When ordered Hg₀.₅Cd₀.₅Te (R3m) is calculated with r2SCAN, the formation energy is -0.38 eV per atom.

We ran r2SCAN on the tantalum niobium indium antimonide TaNb₅InSb (P4mm) and found that its density is 9.71 g/cm³, its energy above competing phases is 110 meV/atom, its cohesive energy is 5.74 eV/atom and its states at Fermi level is 0.75 per eV per atom.

When the thallium copper sulfide TlCu₃S₂ (P3̄m1) (temperature: 900, carriers: holes, doping: 19) is calculated with r2SCAN, the ratio of the best axis's peak power factor with holes at 900 K by AMSET to the worst axis's at that doping is 5.3, the peak figure of merit with holes at 900 K for an assumed lattice is 0.67, the holes' deformation potential is 0.7 eV, the electronic permittivity, as AMSET was given it is 7.4, the static permittivity, as AMSET was given it is 14.8 and the polar phonon's effective energy is 9 meV.

We ran perturbation theory (r2SCAN) on palladium disulfide (P2₁/c) (temperature: 600, bands: hse06, carriers: electrons, doping: 19) and found that its electronic permittivity, as AMSET was given it is 11.6.

When the (102) surface of V2Mo3H (I-4m2) is calculated with PBEsol, the surface energy is 3.15 J/m².

When the (11-20) surface of K4Zn7Sn6Sb10 (R3m) is calculated with r2SCAN, the ionization potential is 4.04 eV.

When the titanium zinc germanide TiZnGe (Cmcm) is calculated with r2SCAN (remark: the magnetic order is undecided), the largest atomic moment is 0.23 μB, the magnetisation is 0.08 T, the size of the spin polarisation at Fermi level is 19 % and the lead of parallel spins over the best other order is 3 meV per magnetic atom.

When the tungsten germanide W₅Ge₃ (I4/mcm) is calculated with PBEsol, the volume is 15.2 Å³ per atom.

We ran r2SCAN on SrSi2O5 (Pnma) and found that its electronic permittivity is 2.61.

When scandium bromide (R3̄) is calculated with r2SCAN+rVV10, the bulk modulus is 16 GPa.

We ran r2SCAN on the calcium gallium oxide Ca₃Ga₄O₉ (Cmm2) and found that its net magnetic moment is 0.00 μB per atom.

When AgAlP₂Se₃S₃ (P3̄) is calculated with HSE06, the volume is 24.8 Å³ per atom.